Relaxed structures from a DFT study of these cases:
- the F-O pair (F off-centre on a vacant Ru site and interstitial O) in RuAl (Pm-3m); CsCl type structure, 108-site supercell
- F off-centre on a vacant Ru site in RuAl (Pm-3m); CsCl type structure, 108-site supercell
- interstitial O in RuAl (Pm-3m); CsCl type structure, 108-site supercell

They can include metastable forms, forms that only their symmetry keeps from distorting, and reference structures, such as a clean host or a free molecule. Many lattices were held, and may come from another functional. Learned potentials proposed many of the starting structures, and made any amorphous part.

A supercell with F in place of Al (53 Al, 1 F and 54 Ru atoms), relaxed in r2SCAN:
108
Lattice="8.9484 0 8.9484 0 8.9484 8.9484 -8.9484 0 8.9484" pbc="T T T"
Ru 0 0 2.983
Ru 0 2.983 2.983
Al -1.493 1.491 4.476
Al 1.493 1.491 4.476
Ru -5.927 0.038 6.004
Ru -3.021 0.038 6.004
Ru -3.021 2.945 6.004
Ru -0.003 2.991 5.958
Ru 0 5.966 5.966
F -4.474 1.491 7.457
Al -1.423 1.491 7.457
Al 1.495 1.491 7.457
Al 4.474 1.491 7.457
Al -1.493 4.473 7.457
Al 1.493 4.472 7.457
Ru -5.927 0.038 8.91
Ru -3.021 0.038 8.91
Ru -5.927 2.945 8.91
Ru -3.021 2.945 8.91
Ru 0 5.966 8.948
Ru -0.003 2.991 8.956
Ru 2.978 2.988 8.954
Ru -2.975 5.963 8.956
Ru 2.975 5.968 8.956
Ru 0.003 8.94 8.956
Al -7.455 1.491 10.438
Al -1.493 1.491 10.438
Al 1.493 1.491 10.438
Al 4.474 1.491 10.436
Al 7.455 1.491 10.438
Al -4.474 4.473 10.438
Al -1.504 4.461 10.427
Al 1.488 4.478 10.443
Al 4.474 4.472 10.438
Al -1.488 7.454 10.443
Al 1.504 7.47 10.427
Al -4.474 1.491 10.508
Ru 0 0 11.931
Ru -5.974 2.991 11.929
Ru -2.975 2.991 11.929
Ru 0 2.983 11.931
Ru 2.975 2.991 11.934
Ru 5.974 2.991 11.934
Ru -5.966 5.966 11.931
Ru -2.983 5.966 11.931
Ru 0 5.966 11.931
Ru 2.983 5.966 11.931
Ru 5.966 5.966 11.931
Ru -2.975 8.94 11.934
Ru 2.975 8.94 11.929
Al -4.474 1.491 13.427
Al -1.493 1.491 13.425
Al 1.493 1.491 13.424
Al 4.474 1.491 13.354
Al -7.46 4.478 13.419
Al -4.474 4.472 13.425
Al -1.488 4.478 13.419
Al 1.504 4.461 13.436
Al 4.474 4.473 13.424
Al 7.444 4.461 13.436
Al -4.474 7.459 13.424
Al -1.504 7.47 13.436
Al 1.488 7.454 13.419
Al 4.474 7.459 13.425
Ru -5.971 2.988 14.909
Ru -2.978 2.988 14.909
Ru 0.003 2.991 14.906
Ru -5.974 5.968 14.906
Ru -2.975 5.968 14.906
Ru 0 5.966 14.914
Ru 2.975 5.963 14.906
Ru 5.974 5.963 14.906
Ru -0.003 8.94 14.906
Ru 2.978 8.943 14.909
Ru 3.021 2.945 14.952
Al -1.495 1.491 16.405
Al 1.423 1.491 16.405
Al -4.474 4.47 16.405
Al -1.493 4.472 16.405
Al 1.493 4.473 16.405
Al 4.474 4.543 16.405
Al -4.474 7.388 16.405
Al -7.455 7.459 16.405
Al -1.493 7.459 16.405
Al 1.493 7.459 16.405
Al 4.474 7.461 16.405
Al 7.455 7.459 16.405
Ru -2.978 2.988 17.902
Ru 0.003 2.991 17.905
Ru -2.975 5.968 17.905
Ru 0 5.966 17.897
Ru 2.975 5.963 17.905
Ru -0.003 8.94 17.905
Ru 2.978 8.943 17.902
Ru 5.971 8.943 17.902
Al -1.488 4.478 19.392
Al 1.504 4.461 19.375
Al -4.474 7.459 19.387
Al -1.504 7.47 19.375
Al 1.488 7.454 19.392
Al 4.474 7.459 19.386
Ru 0 5.966 20.88
Ru -2.975 8.94 20.877
Ru 2.975 8.94 20.882
Al -1.488 7.454 22.368
Al 1.504 7.47 22.384
Ru -2.978 8.943 23.857
Ru 0.003 8.94 23.854

A supercell with F in place of Al (53 Al, 1 F and 54 Ru atoms), relaxed in r2SCAN:
108
Lattice="8.9484 0 8.9484 0 8.9484 8.9484 -8.9484 0 8.9484" pbc="T T T"
Ru 0 0 2.984
Ru 0 2.983 2.984
Al -1.492 1.491 4.471
Al 1.495 1.491 4.472
Ru -5.907 0.028 5.993
Ru -2.999 0.019 5.985
Ru -2.999 2.964 5.985
Ru -0.003 2.985 5.963
Ru 0 5.964 5.966
F -5.067 1.491 7.457
Al -1.479 1.491 7.457
Al 1.494 1.491 7.457
Al 4.468 1.491 7.457
Al -1.492 4.477 7.457
Al 1.495 4.477 7.457
Ru -5.907 0.028 8.921
Ru -2.999 0.019 8.929
Ru -5.907 2.955 8.921
Ru -2.999 2.964 8.929
Ru 0 5.964 8.948
Ru -0.003 2.985 8.951
Ru 2.976 2.989 8.954
Ru 5.962 2.986 8.952
Ru -2.975 5.972 8.957
Ru -0.009 8.936 8.961
Al -7.46 1.491 10.431
Al -1.492 1.491 10.443
Al 1.495 1.491 10.442
Al 4.468 1.491 10.439
Al 7.454 1.491 10.437
Al -4.467 4.474 10.44
Al -1.501 4.462 10.428
Al 1.492 4.476 10.442
Al 4.465 4.473 10.438
Al -1.489 7.453 10.444
Al 1.494 7.463 10.433
Al -4.445 1.491 10.496
Ru 0 0 11.93
Ru -5.971 2.989 11.914
Ru -2.975 2.991 11.938
Ru 0 2.983 11.93
Ru 2.977 2.989 11.949
Ru 5.973 2.991 11.925
Ru -5.966 5.966 11.931
Ru -2.983 5.966 11.931
Ru -0.001 5.966 11.931
Ru 2.983 5.966 11.931
Ru 5.966 5.966 11.931
Ru -2.975 8.94 11.925
Al -4.481 1.491 13.423
Al -1.495 1.491 13.425
Al 1.489 1.491 13.431
Al 4.504 1.491 13.366
Al -7.457 4.476 13.421
Al -4.484 4.473 13.424
Al -1.489 4.478 13.418
Al 1.494 4.468 13.429
Al 4.482 4.474 13.423
Al 7.447 4.462 13.435
Al -4.467 7.457 13.423
Al -1.501 7.469 13.435
Al 1.492 7.455 13.421
Al 4.465 7.458 13.424
Ru -5.973 2.989 14.908
Ru -2.987 2.986 14.91
Ru -0.009 2.995 14.902
Ru 3.042 2.955 14.942
Ru 2.977 5.948 14.908
Ru -5.971 5.983 14.908
Ru -2.975 5.959 14.906
Ru 0 5.967 14.914
Ru 5.973 5.972 14.906
Ru -0.003 8.946 14.912
Ru 2.976 8.942 14.908
Ru 5.962 8.945 14.91
Al -1.503 1.491 16.405
Al 1.342 1.491 16.405
Al -4.481 4.474 16.405
Al -1.495 4.471 16.405
Al 1.489 4.465 16.405
Al 4.504 4.531 16.405
Al -4.445 7.4 16.405
Al -7.46 7.466 16.405
Al -1.492 7.454 16.405
Al 1.495 7.454 16.405
Al 4.468 7.457 16.405
Al 7.454 7.46 16.405
Ru -0.009 2.995 17.909
Ru 2.977 5.948 17.903
Ru -5.971 5.983 17.903
Ru -2.975 5.959 17.905
Ru 0 5.967 17.897
Ru -0.003 8.946 17.899
Ru 2.976 8.942 17.903
Ru 5.962 8.945 17.9
Al -1.489 4.478 19.392
Al 1.494 4.468 19.382
Al -4.467 7.457 19.388
Al -1.501 7.469 19.376
Al 1.492 7.455 19.39
Al 4.465 7.458 19.387
Ru -0.001 5.966 20.88
Ru -5.971 8.942 20.862
Ru -2.975 8.94 20.886
Ru 2.977 8.942 20.897
Al -1.489 7.453 22.367
Al 1.494 7.463 22.377
Ru -0.009 8.936 23.85

A supercell with F in place of Ru (54 Al, 1 F and 53 Ru atoms), relaxed in r2SCAN:
108
Lattice="8.9484 0 8.9484 0 8.9484 8.9484 -8.9484 0 8.9484" pbc="T T T"
Ru -2.999 0 2.999
Ru 0.004 0 2.986
Al -1.49 1.503 4.462
Al 1.501 1.482 4.484
F -5.966 0 5.966
Ru -2.954 0 5.966
Ru -0.018 0 5.966
Ru 2.983 0 5.966
Ru -2.999 2.966 5.966
Ru 0.004 2.979 5.966
Al 1.501 1.482 7.448
Al 4.465 1.482 7.448
Al -1.491 4.474 7.441
Al -4.441 1.524 7.49
Al -1.49 1.503 7.469
Al 1.48 4.473 7.469
Ru -8.932 0 8.932
Ru -2.999 0 8.932
Ru 0.004 0 8.945
Ru 5.962 0 8.945
Ru -5.966 2.966 8.932
Ru -0.001 2.984 8.949
Ru 2.983 2.979 8.945
Ru 5.966 2.984 8.949
Ru -2.982 5.965 8.949
Ru -5.966 0 8.978
Ru 2.983 0 8.967
Ru -2.968 2.997 8.963
Ru -0.014 5.951 8.963
Al -7.469 1.503 10.441
Al -4.462 1.503 10.441
Al -1.491 1.476 10.44
Al 1.48 1.503 10.438
Al 4.486 1.503 10.438
Al 7.457 1.476 10.44
Al -4.49 4.474 10.44
Al -1.491 4.474 10.44
Al 1.507 4.474 10.44
Al 4.458 4.474 10.44
Al 1.48 7.445 10.441
Al -1.491 7.473 10.44
Ru -5.966 0 11.913
Ru -2.986 0 11.935
Ru 0.016 0 11.948
Ru 2.983 0 11.902
Ru -5.966 2.979 11.935
Ru -2.982 2.984 11.93
Ru -0.014 2.997 11.917
Ru 2.983 2.966 11.948
Ru 5.98 2.997 11.917
Ru 8.948 2.984 11.93
Ru -5.966 5.982 11.948
Ru -2.968 5.951 11.917
Ru -0.001 5.965 11.93
Ru 2.983 5.969 11.935
Ru 5.966 5.965 11.93
Al -4.484 1.482 13.432
Al -1.493 1.503 13.411
Al 1.458 1.524 13.39
Al 4.507 1.524 13.39
Al -7.469 4.473 13.411
Al -4.462 4.473 13.411
Al -1.491 4.474 13.438
Al 1.48 4.476 13.411
Al 4.486 4.476 13.411
Al 7.457 4.474 13.438
Al -4.441 7.424 13.39
Al -1.49 7.445 13.411
Al 1.501 7.466 13.432
Al 4.465 7.466 13.432
Ru -2.964 0 14.914
Ru -0.029 0 14.914
Ru -5.966 3.001 14.914
Ru -2.986 2.979 14.914
Ru 0.016 2.966 14.914
Ru 2.983 3.012 14.914
Ru -5.966 5.936 14.914
Ru 2.983 5.947 14.914
Ru -8.932 5.982 14.914
Ru -2.999 5.982 14.914
Ru 0.004 5.969 14.914
Ru 5.962 5.969 14.914
Al -1.493 1.503 16.417
Al 1.458 1.524 16.438
Al -4.462 4.473 16.417
Al -1.491 4.474 16.39
Al 1.48 4.476 16.417
Al 4.486 4.476 16.417
Al -7.49 7.424 16.438
Al -4.441 7.424 16.438
Al -1.49 7.445 16.417
Al 7.455 7.445 16.417
Al 1.501 7.466 16.396
Al 4.465 7.466 16.396
Ru -0.014 2.997 17.911
Ru -5.966 5.982 17.88
Ru -2.968 5.951 17.911
Ru -0.001 5.965 17.898
Ru 2.983 5.969 17.893
Al -1.491 4.474 19.388
Al 1.507 4.474 19.388
Al -4.462 7.445 19.39
Al 1.48 7.445 19.387
Al 4.486 7.445 19.387
Al -1.491 7.473 19.388
Ru -0.014 5.951 20.865
Al 1.458 7.424 22.338
Al -1.493 7.445 22.359

A supercell with F in place of Ru (54 Al, 1 F and 53 Ru atoms), relaxed in r2SCAN:
108
Lattice="8.9484 0 8.9484 0 8.9484 8.9484 -8.9484 0 8.9484" pbc="T T T"
Ru -2.986 0 2.986
Ru 0.005 0 2.983
Al -1.485 1.508 4.458
Al 1.495 1.483 4.485
F -5.289 0 5.289
Ru -2.91 0 5.969
Ru -0.026 0 5.97
Ru 2.976 0 5.973
Ru -2.999 2.961 5.97
Ru 0.002 2.98 5.967
Ru 2.981 2.988 5.968
Ru 0.005 5.967 5.971
Al -1.494 4.473 7.445
Al -4.44 1.539 7.515
Al -1.488 1.503 7.475
Al 1.495 1.481 7.454
Al 4.463 1.483 7.454
Al 1.483 4.471 7.465
Ru -8.938 0 8.938
Ru -5.959 0 8.932
Ru -2.991 0 8.945
Ru 5.966 0 8.944
Ru 2.982 2.98 8.947
Ru 2.977 5.967 8.944
Ru -0.002 0 8.951
Ru 2.979 0 8.975
Ru -2.968 3.001 8.97
Ru -0.002 2.986 8.95
Ru -0.004 5.959 8.952
Al -7.459 1.493 10.433
Al -4.472 1.497 10.439
Al -1.495 1.48 10.444
Al 1.473 1.503 10.436
Al 4.491 1.508 10.434
Al 7.464 1.485 10.433
Al -4.49 4.477 10.444
Al -1.488 4.482 10.437
Al 1.503 4.473 10.442
Al 4.459 4.472 10.444
Al -1.485 7.464 10.433
Al 1.489 7.455 10.433
Ru -5.968 0 11.923
Ru -2.991 0 11.939
Ru 0.003 0 11.939
Ru 2.98 0 11.858
Ru -8.944 2.982 11.929
Ru -5.967 2.976 11.937
Ru -2.986 2.983 11.934
Ru -0.022 3.001 11.917
Ru 2.979 2.961 11.948
Ru 5.982 3 11.915
Ru -2.967 5.948 11.915
Ru 0.004 5.967 11.929
Ru 2.981 5.972 11.937
Ru 5.963 5.966 11.934
Al -4.483 1.484 13.431
Al -1.49 1.497 13.421
Al 1.433 1.539 13.388
Al 4.512 1.547 13.385
Al -7.468 4.474 13.415
Al -4.468 4.473 13.416
Al -1.495 4.477 13.438
Al 1.481 4.475 13.415
Al 4.48 4.475 13.416
Al 7.453 4.472 13.438
Al -4.436 7.401 13.385
Al -1.485 7.441 13.406
Al 1.495 7.465 13.434
Al 4.465 7.464 13.431
Ru -2.975 0 14.916
Ru 0.016 0 14.908
Ru -2.989 2.976 14.916
Ru 0.005 2.982 14.92
Ru 2.978 3.002 14.919
Ru -5.971 5.947 14.919
Ru -2.999 5.987 14.918
Ru 0.002 5.969 14.915
Ru 2.981 5.961 14.916
Ru 5.96 5.972 14.916
Al -1.484 1.493 16.408
Al 1.485 1.501 16.412
Al -4.467 4.474 16.416
Al -1.494 4.475 16.394
Al 1.483 4.477 16.414
Al 4.482 4.475 16.416
Al -7.464 7.448 16.412
Al -1.488 7.445 16.423
Al 1.495 7.467 16.402
Al 4.463 7.465 16.402
Al 7.464 7.455 16.408
Al -4.44 7.41 16.464
Ru -2.981 2.982 17.893
Ru -0.004 2.989 17.9
Ru 2.977 2.982 17.892
Ru -2.968 5.947 17.918
Ru -0.002 5.963 17.899
Ru 2.982 5.969 17.895
Ru 5.968 5.967 17.893
Al -1.488 4.466 19.385
Al 1.503 4.475 19.391
Al 1.473 7.445 19.385
Al 4.491 7.441 19.382
Al -4.472 7.451 19.387
Al -1.495 7.469 19.392
Ru -0.022 5.947 20.865
Ru 2.979 5.987 20.896
Al 1.433 7.41 22.337
Al -1.49 7.451 22.369

A supercell with interstitial F (54 Al, 1 F and 54 Ru atoms), relaxed in r2SCAN:
109
Lattice="8.9484 0 8.9484 0 8.9484 8.9484 -8.9484 0 8.9484" pbc="T T T"
Ru -0.04 0 2.972
Ru 2.975 0 2.988
F -3.686 0 4.474
Al -1.426 1.541 4.474
Al 1.479 1.477 4.474
Ru -6.004 0 6.01
Ru -0.04 0 5.976
Ru 2.975 0 5.96
Ru 5.973 0 5.987
Ru -2.973 2.925 5.978
Ru 0.025 3.005 5.963
Ru -2.857 0 6.408
Al 4.47 1.504 7.442
Al 1.495 4.466 7.441
Al 1.493 1.491 7.452
Al -4.564 1.574 7.485
Al -1.379 1.608 7.532
Al -1.499 4.467 7.451
Ru -8.931 0 8.935
Ru -3 0 8.903
Ru 2.996 0 8.925
Ru 2.969 3.005 8.925
Ru 0.027 5.933 8.919
Ru -5.953 0 8.972
Ru 0.018 0 8.961
Ru 5.949 0 8.994
Ru -2.989 2.993 8.967
Ru 0.027 3.015 8.978
Ru 2.969 5.944 8.972
Al -7.456 1.491 10.445
Al -1.49 1.495 10.436
Al 1.485 1.493 10.428
Al 4.385 1.574 10.412
Al 7.57 1.608 10.365
Al -1.499 4.482 10.446
Al -1.379 7.34 10.365
Al 1.493 7.457 10.445
Al -4.479 1.504 10.455
Al -4.469 4.483 10.452
Al 1.495 4.483 10.456
Al 4.48 4.466 10.452
Ru 6.092 0 11.489
Ru -2.975 0 11.91
Ru -0.014 0 11.928
Ru 2.945 0 11.886
Ru 5.976 2.925 11.919
Ru -8.923 3.005 11.934
Ru -5.961 2.979 11.946
Ru -2.981 2.989 11.936
Ru -0.012 2.983 11.938
Ru 2.947 3.008 11.921
Ru 0.025 5.943 11.934
Ru -2.973 6.023 11.919
Ru 2.987 5.969 11.946
Ru 5.967 5.96 11.936
Al -4.465 1.481 13.423
Al -1.497 1.487 13.423
Al 1.481 1.485 13.423
Al 4.35 1.642 13.423
Al -7.461 4.477 13.423
Al -4.457 4.487 13.423
Al -1.507 4.494 13.423
Al 1.488 4.471 13.423
Al 4.491 4.462 13.423
Al 7.441 4.454 13.423
Al -4.599 7.306 13.423
Al -1.426 7.407 13.423
Al 1.479 7.471 13.423
Al 4.483 7.468 13.423
Ru -0.014 0 14.917
Ru -5.961 2.979 14.899
Ru -2.981 2.989 14.909
Ru -0.012 2.983 14.907
Ru 2.947 3.008 14.924
Ru -6.002 5.941 14.924
Ru 0.025 5.943 14.911
Ru -2.973 6.023 14.926
Ru 2.987 5.969 14.899
Ru 5.967 5.96 14.909
Ru 8.936 5.966 14.907
Al -1.49 1.495 16.409
Al 1.485 1.493 16.417
Al -4.469 4.483 16.393
Al -1.499 4.482 16.399
Al 1.495 4.483 16.389
Al 4.48 4.466 16.393
Al -4.564 7.374 16.433
Al 4.47 7.444 16.39
Al -7.463 7.455 16.417
Al 1.493 7.457 16.401
Al 7.459 7.453 16.409
Al -1.379 7.34 16.481
Ru -2.989 2.993 17.879
Ru 0.027 3.015 17.867
Ru 2.969 3.005 17.92
Ru 0.027 5.933 17.926
Ru 2.969 5.944 17.874
Ru -2.989 5.956 17.915
Ru 5.959 5.956 17.879
Al -1.499 4.467 19.394
Al 1.495 4.466 19.404
Al -4.479 7.444 19.403
Al 4.385 7.374 19.36
Al -1.49 7.453 19.385
Al 1.485 7.455 19.377
Ru 2.947 5.941 20.87
Ru -0.012 5.966 20.887
Al -1.497 7.462 22.371
Al 1.481 7.463 22.371

A supercell with interstitial F (54 Al, 1 F and 54 Ru atoms), relaxed in r2SCAN:
109
Lattice="8.9484 0 8.9484 0 8.9484 8.9484 -8.9484 0 8.9484" pbc="T T T"
Ru 0 0 0
Ru -0.003 0 2.977
Ru 2.976 0 2.976
F -4.448 0 4.5
Al -1.467 1.523 4.473
Al 1.49 1.489 4.475
Ru -0.006 0 5.974
Ru 2.975 0 5.973
Ru 5.973 0 5.973
Ru -2.959 2.988 5.99
Ru 0.01 2.991 5.966
Ru 2.982 2.976 5.967
Ru -0.009 5.958 5.966
Ru -2.867 0 6.081
Al -4.475 1.523 7.481
Al -1.459 1.523 7.489
Al 1.492 1.491 7.457
Al 4.475 1.489 7.458
Al -1.486 4.482 7.463
Al 1.485 4.466 7.464
Ru -5.972 0 8.945
Ru -2.974 0 8.943
Ru 0.001 0 8.949
Ru 0.001 2.992 8.949
Ru 2.983 2.99 8.939
Ru -2.983 5.958 8.939
Ru 0 5.958 8.948
Ru 2.977 0 8.95
Ru 5.973 0 8.953
Ru -5.966 2.991 8.958
Ru -2.983 2.991 8.958
Ru 2.982 5.958 8.958
Al -7.457 1.491 10.44
Al -4.474 1.489 10.438
Al -1.491 1.491 10.44
Al 1.462 1.515 10.411
Al 4.474 1.521 10.418
Al 7.486 1.518 10.411
Al -4.474 4.474 10.441
Al -1.485 4.466 10.433
Al 1.484 4.484 10.433
Al 4.474 4.475 10.441
Al -1.462 7.43 10.411
Al 1.492 7.458 10.44
Ru 2.88 0 11.829
Ru 6.071 0 11.822
Ru -2.976 0 11.924
Ru 0.002 0 11.925
Ru -8.939 2.991 11.931
Ru -5.967 2.976 11.93
Ru -2.981 2.976 11.93
Ru -0.009 2.99 11.931
Ru 2.954 2.992 11.903
Ru 5.991 2.991 11.905
Ru -2.957 5.957 11.905
Ru 0.01 5.958 11.931
Ru 2.981 5.973 11.93
Al -4.474 1.481 13.423
Al -1.49 1.489 13.423
Al 1.469 1.521 13.422
Al 4.468 1.845 13.416
Al -4.475 4.433 13.422
Al -7.456 4.474 13.423
Al -1.493 4.474 13.423
Al 1.493 4.475 13.423
Al 4.474 4.515 13.422
Al 7.455 4.474 13.423
Al -4.481 7.103 13.416
Al -1.467 7.425 13.421
Al 1.49 7.459 13.423
Al 4.474 7.468 13.423
Ru 0.005 0 14.922
Ru -2.981 2.976 14.915
Ru -0.009 2.991 14.914
Ru 2.956 2.991 14.94
Ru -5.992 5.957 14.94
Ru -2.959 5.96 14.938
Ru 0.01 5.957 14.914
Ru 2.982 5.972 14.915
Ru 5.967 5.972 14.915
Ru 2.873 0 15.019
Al -1.491 1.491 16.405
Al 1.462 1.518 16.435
Al -4.474 4.474 16.404
Al -1.486 4.466 16.411
Al 1.485 4.483 16.412
Al 4.474 4.474 16.404
Al -7.486 7.43 16.435
Al -4.475 7.425 16.43
Al -1.459 7.425 16.437
Al 1.492 7.457 16.405
Al 4.475 7.459 16.407
Al 7.457 7.458 16.405
Ru -2.983 2.991 17.887
Ru 0 2.991 17.897
Ru -2.983 5.957 17.907
Ru 0.001 5.957 17.898
Ru 2.983 5.958 17.887
Al -1.485 4.483 19.382
Al 1.484 4.465 19.381
Al 1.462 7.433 19.359
Al 4.474 7.428 19.366
Al -4.474 7.459 19.387
Al -1.491 7.457 19.389
Ru -2.981 5.972 20.878
Ru -0.009 5.958 20.88
Ru 2.954 5.956 20.851
Al 1.469 7.428 22.37
Al -1.49 7.459 22.372

A supercell with interstitial F (54 Al, 1 F and 54 Ru atoms), relaxed in r2SCAN:
109
Lattice="8.9484 0 8.9484 0 8.9484 8.9484 -8.9484 0 8.9484" pbc="T T T"
Ru -0.062 0 2.957
Ru 2.98 0 2.988
F -2.983 0 4.474
Al 1.469 1.466 4.474
Al -1.427 1.556 4.474
Ru -5.903 0 5.991
Ru -0.062 0 5.991
Ru 2.98 0 5.96
Ru 5.966 0 5.99
Ru -2.983 2.921 5.991
Ru 0.024 3.007 5.959
Ru -2.983 0 6.555
Al 1.485 1.489 7.448
Al 4.456 1.509 7.443
Al -1.494 4.468 7.448
Al 1.491 4.474 7.423
Al -4.598 1.616 7.522
Al -1.367 1.616 7.522
Ru -2.983 0 8.944
Ru 2.973 0 8.925
Ru 2.949 3.016 8.916
Ru 0.034 5.932 8.916
Ru -5.976 0 8.972
Ru 0.01 0 8.972
Ru 5.966 0 8.952
Ru -2.983 2.993 8.972
Ru 0.034 3.016 8.981
Ru 2.949 5.932 8.981
Al -7.463 1.489 10.449
Al 1.497 1.489 10.449
Al 4.35 1.616 10.375
Al 7.581 1.616 10.375
Al -4.472 4.48 10.449
Al -1.494 4.48 10.449
Al 4.477 4.468 10.449
Al -1.367 7.333 10.375
Al 1.485 7.46 10.449
Al -4.492 1.509 10.454
Al -1.473 1.509 10.454
Al 1.491 4.474 10.474
Ru 5.966 0 11.341
Ru -2.983 0 11.907
Ru 0.003 0 11.937
Ru 3.045 0 11.906
Ru 5.966 2.921 11.906
Ru -8.924 3.007 11.938
Ru -5.962 2.979 11.95
Ru -2.983 2.986 11.937
Ru -0.004 2.979 11.95
Ru 2.958 3.007 11.938
Ru -5.99 5.941 11.938
Ru 0.024 5.941 11.938
Ru -2.983 6.028 11.906
Ru 2.987 5.969 11.95
Ru 5.966 5.962 11.937
Al -4.468 1.486 13.423
Al -1.497 1.486 13.423
Al 1.514 1.466 13.423
Al 4.41 1.556 13.423
Al -7.457 4.474 13.423
Al -4.448 4.496 13.423
Al -1.517 4.496 13.423
Al 1.491 4.474 13.423
Al 4.5 4.452 13.423
Al 7.431 4.452 13.423
Al -4.539 7.393 13.423
Al -1.427 7.393 13.423
Al 1.469 7.483 13.423
Al 4.48 7.463 13.423
Ru 0.003 0 14.908
Ru -5.962 2.979 14.895
Ru -2.983 2.986 14.908
Ru -0.004 2.979 14.895
Ru 2.958 3.007 14.907
Ru -5.99 5.941 14.907
Ru 0.024 5.941 14.907
Ru -2.983 6.028 14.939
Ru 2.987 5.969 14.895
Ru 5.966 5.962 14.908
Al -1.473 1.509 16.391
Al 1.497 1.489 16.396
Al -4.472 4.48 16.396
Al -1.494 4.48 16.396
Al 1.491 4.474 16.371
Al 4.477 4.468 16.396
Al 4.456 7.439 16.391
Al 7.475 7.439 16.391
Al -7.451 7.46 16.396
Al 1.485 7.46 16.396
Al -4.598 7.333 16.471
Al -1.367 7.333 16.471
Ru 0.01 0 17.873
Ru -2.983 2.993 17.873
Ru 0.034 3.016 17.864
Ru 2.949 3.016 17.93
Ru 0.034 5.932 17.93
Ru 2.949 5.932 17.864
Ru -2.983 5.956 17.921
Ru 5.966 5.956 17.873
Al 4.35 7.333 19.323
Al -1.494 4.468 19.397
Al 1.491 4.474 19.423
Al -4.492 7.439 19.403
Al -1.473 7.439 19.403
Al 1.497 7.46 19.397
Ru -0.004 5.969 20.898
Al -1.497 7.463 22.371
Al 1.514 7.483 22.371
Ru -0.004 5.969 23.844

A supercell with F in place of Ru and interstitial O (54 Al, 1 F, 1 O and 53 Ru atoms), relaxed in r2SCAN:
109
Lattice="8.9484 0 8.9484 0 8.9484 8.9484 -8.9484 0 8.9484" pbc="T T T"
Ru 0.001 2.984 2.989
Al -1.489 1.511 4.463
Al 1.492 1.486 4.49
Ru -2.918 0.007 5.97
Ru -0.002 2.986 5.967
Al 1.493 1.482 7.449
Al -1.494 4.473 7.441
Al -4.443 1.54 7.538
Al -1.492 1.506 7.472
Al 4.47 1.488 7.452
Al 1.482 4.477 7.462
Ru -0.006 2.991 8.94
Ru 2.986 2.985 8.935
Ru -5.948 2.999 8.97
Ru -2.967 3.004 8.97
Ru -0.007 5.958 8.954
Ru -0.005 8.929 8.963
Al -4.464 1.501 10.449
Al -1.501 1.481 10.432
Al 1.473 1.504 10.392
Al 4.498 1.512 10.426
Al 7.458 1.485 10.443
Al -1.498 4.492 10.43
Al 1.502 4.48 10.431
Al 4.471 4.484 10.432
Al 1.486 7.448 10.445
Al -1.498 7.457 10.445
Al -7.454 1.49 10.472
Al -4.482 4.49 10.455
Ru -5.964 2.982 11.948
Ru -2.989 2.992 11.926
Ru -0.03 3.01 11.89
Ru 3.003 2.984 11.916
Ru 5.982 3.001 11.918
Ru -2.971 5.953 11.928
Ru -0.003 5.971 11.923
Ru 2.984 5.976 11.932
Ru 5.968 5.96 11.939
Ru -2.993 8.947 11.942
Ru -0.001 8.947 11.941
Ru 2.986 8.947 11.942
Al 1.461 1.505 13.114
Al -4.474 1.491 13.433
Al -1.508 1.499 13.372
Al 4.502 1.55 13.374
Al -7.47 4.478 13.419
Al -4.466 4.473 13.428
Al -1.492 4.475 13.423
Al 1.478 4.488 13.366
Al 4.487 4.489 13.405
Al 7.455 4.469 13.444
Al -4.443 7.412 13.397
Al -1.483 7.437 13.418
Al 1.489 7.461 13.434
Al 4.47 7.46 13.442
F 3.632 0.025 14.256
Ru -2.957 0.004 14.915
O 1.552 1.456 14.893
Ru -5.965 2.99 14.916
Ru -2.955 2.978 14.915
Ru 0.015 2.967 14.912
Ru 5.935 2.965 14.919
Ru 2.999 3.081 14.918
Ru 0.007 5.936 14.915
Ru 2.973 5.944 14.916
Ru -5.981 5.962 14.921
Ru -2.998 5.985 14.917
Ru 5.964 5.967 14.917
Ru -0.028 8.946 14.919
Ru 2.981 8.947 14.921
Al -4.464 4.472 16.403
Al -1.487 4.47 16.407
Al 4.488 4.489 16.429
Al -7.471 7.448 16.438
Al -1.485 7.44 16.411
Al 1.491 7.465 16.401
Al 4.466 7.464 16.393
Al 7.451 7.451 16.42
Al -1.499 1.497 16.453
Al 1.479 4.489 16.459
Al -4.441 7.412 16.456
Al 1.522 1.466 16.678
Ru -2.984 2.987 17.898
Ru -0.005 2.991 17.922
Ru -2.969 5.946 17.906
Ru -5.966 5.965 17.892
Ru -0.007 5.963 17.903
Ru 2.983 5.974 17.9
Ru 5.969 5.967 17.889
Ru -5.926 8.914 17.929
Ru -2.99 8.944 17.891
Ru -0.008 8.944 17.887
Ru 2.982 8.947 17.909
Ru 5.96 8.947 17.899
Al -1.495 4.469 19.389
Al 1.503 4.48 19.401
Al -4.453 7.431 19.402
Al 1.469 7.436 19.374
Al 4.504 7.427 19.372
Al -1.507 7.457 19.379
Ru 2.996 8.927 20.769
Ru -0.027 5.941 20.863
Ru 2.981 5.99 20.899
Ru -2.995 8.945 20.88
Ru -0.017 8.924 20.859
Al 1.419 7.404 22.316
Al -1.504 7.444 22.358
Ru 0 5.981 23.87
Ru -0.062 8.933 23.854
